* CaNi4Sn [F-43m]: r2SCAN calcium 3d density of states at the Fermi energy per eV per calcium atom 0.16, nickel 3d density of states at the Fermi energy per eV per nickel atom 0.88, tin 5s density of states at the Fermi energy per eV per tin atom 0.062, tin 5p density of states at the Fermi energy per eV per tin atom 0.45
* Ba3Ga8 [Immm]: r2SCAN barium 5d density of states at the Fermi energy per eV per barium atom 0.38, gallium 4s density of states at the Fermi energy per eV per gallium atom 0.027, gallium 4p density of states at the Fermi energy per eV per gallium atom 0.31